Computed values

Calculations on a neutral O interstitial in NaLi3S2 in Fd-3m (24-atom cell, from the pure elements) with LDA yield an E_form of -0.08 eV.

With LDA, we obtain for a (100)-oriented ordered Mg0.8Zn0.2O surface in C2/m (17.2 Å film) (remark: doubtful: it includes the strain energy of another functional's geometry) a surface formation energy of 3.43 J/m^2.

Calculations on neutral V_{P} in cristobalite-type BPO4 (48-atom cell) with PBE yield a net magnetic moment of the simulation cell (spin only) of 5 Bohr magnetons and a maximum local spin moment of 0.771 Bohr magnetons.

Calculations on P_{O} (site 4 of 4) in ordered YTa0.5Nb0.5O4 in C2 (1 in 16) with HSE06@PBE yield a theoretical gap between the highest occupied and lowest unoccupied levels of 1.232 eV, a net magnetic moment of the simulation cell (spin only) of 1 Bohr magnetons and a maximum local spin moment of 0.259 Bohr magnetons.

Calculations on ordered NiGe0.125Si0.875 in Cm with rev-vdW-DF2 yield an average DOS within approximately ±0.4 eV of the Fermi level of 0.290 states/eV per atom.

With PBE+D3(BJ), we obtain for a two-dimensional crystal of BiNbC2 in R3m (1 layer) an average nearest-neighbor distance ⟨d_NN⟩ of 2.118 Å, a thickness between the outermost atoms of 3.672 Å and a length of lattice vector a of 3.456 Å.

With LDA, we obtain for a (010)-oriented GeSi4C surface in Cm (7.2 Å film) an E_vac − E_VBM of 5.08 eV.

Calculations on neutral V_{Sc} (site 2 of 3) in ordered Sc0.5In0.5N in P3m1 (36-atom cell) with r²SCAN (remark: doubtful: the moment doesn't fit the electron count, so bands are partly filled on this k-mesh) yield a net magnetic moment of the simulation cell (spin only) of 2.132 Bohr magnetons and a maximum local spin moment of 0.250 Bohr magnetons.

With PBE, we obtain for a (100)-oriented ordered In0.5Al0.5N surface in Pna2_1 (5.8 Å film) a surface formation energy of 1.44 J/m^2.

Calculations on Hf2TaS5Se in Cm with PBE+D3(BJ) yield an average interlayer spacing of 5.839 Å.

Calculations on neutral Ge_{Si} (next to 4 Si) in ordered Ge0.25Si0.75 in P-4m2 (32-atom cell, Ge-rich) with PBEsol yield an E_form of 0.07 eV.

With PBEsol, we obtain for O_{N} (next to 6 Ti) in Ti3InN4 in Pm-3m (1 in 16) an average DOS within approximately ±0.4 eV of the Fermi level of 0.386 states/eV per atom.